amorphous Ta2O5 with 4.7 OH/nm², reaction O-H* + Ru(dmbd)(CO)3 → O-Ru(CO)3(dmbd·H)* (Ru(dmbd)(CO)3 = tricarbonyl(2,3-dimethylbutadiene)ruthenium), surface cell area 1.27 nm² by HSE06-D3(BJ)//r2SCAN+rVV10 (remark: r2SCAN+rVV10 missed its lab check on barriers; a lower path may exist; one patch of a glass that a learned potential made; the slab has a lower form) => transition-state energy relative to the adsorbed state 0.95 eV, transition-state energy relative to the separated reactants -0.39 eV